DFT results

Within HSE06@PBE, ZnAl₂P₂I₂ (space group C2, #5) (biaxially strained by +1% in the (001) plane) is found to have a computed smallest direct gap of 2.233 eV.
LiInSn₂O₆ (space group Pmm2, #25) (biaxially strained by -1% in the (001) plane) was studied in DFT-PBEsol, where its computed smallest direct gap equals 0.996 eV.
Within DFT-PBEsol, sinoite (Si₂N₂O) ((001) plane strained biaxially by -2.4%, remaining dimensions unchanged) is found to have a computed smallest direct gap of 5.351 eV.
ordered Si₀.₅Ge₀.₂₅Sn₀.₂₅ (space group Pmm2, #25) (shear strain of +4.5% between the [100] and [001] directions) was studied in PBE0, where its computed smallest direct gap equals 1.475 eV.